Simulation summary

Task: estimate the MS0 result for TaVMoGa4 (space group I-4m2, No. 119).
Answer: theoretical band gap 0.00 eV